First-principles data

| Formula | Space group | Case | Theory | Surface energy [J m-2] |
|---|---|---|---|---|
| AlSiTa | P3_212 | (0001) slab, thickness t = 11.2 Å | DFT-PBEsol | 2.19 |